Simulation summary

At the r2SCAN+rVV10 level, an F atom (bonded to Al of the surface; one of 3 alike) of reacted NF3 (split into NO (with O from the slab, with no bond to the surface) and 3 × F (on Al)) on Al₂O₃(0001) (α phase, clean surface) (at a coverage of 0.73/nm²) (remark: other products may be lower) shows an adsorbate–surface F–Al bond length of 1.70 Å and a height h above the top non-H atom of the adsorbate-free slab of 2.1 Å.
At the r2SCAN+rVV10 level, an F atom (bonded to Al of the surface) of reacted SF4 (split into FS (on Ru), F (on Al) and 2 × F (on Al and Ru)) on pristine RuAl (110) facet (at a coverage of 1.00/nm²) (remark: other products may be lower) shows an adsorbate–surface F–Al bond length of 1.75 Å and a height h above the top non-H atom of the adsorbate-free slab of 1.5 Å.
According to r2SCAN+rVV10, an F atom (bonded to Al of the surface) of reacted HF (split into F (on Al) and H (on N)) on pristine AlN (10-10) facet (at a coverage of 1.08/nm²) (remark: other products may be lower) has an adsorbate–surface F–Al bond length of 1.67 Å and a height h above the top non-H atom of the adsorbate-free slab of 1.7 Å.